At the DFT-LDA level, V3WC4 (space group P4/mmm) shows a density of states N(E) averaged over approximately EF ± 0.2 eV of 0.543 states/eV per atom.
At the GGA-PBEsol level, Sr3As2 (space group P-3m1) shows a cell parameter a of 5.213 Å, a unit-cell parameter c of 6.729 Å, a crystal density of 4.327 g/cc, a mean distance to the closest neighbouring atom of 3.135 Å and a d_min(Sr–any atom) of 3.084 Å.
According to GGA-PBEsol, Mo4Co3Ir3 (space group P3m1) has a density of states N(E) averaged over approximately EF ± 0.2 eV of 1.111 states/eV per atom, a spin polarisation near the Fermi level of 0.31 % and a maximum local spin moment of 1.557 μB.
According to MACE-MPA-0 (machine-learned potential), ordered TiIn0.8Al0.2 (space group P4/mmm) has a shear modulus (VRH average) of 55.67 GPa, a Hill-averaged Young's modulus of 140.9 GPa, a stiffness matrix element C11 of 175.7 GPa, a stiffness matrix element C12 of 44.67 GPa, a stiffness matrix element C13 of 80.18 GPa and a stiffness matrix element C33 of 141.1 GPa.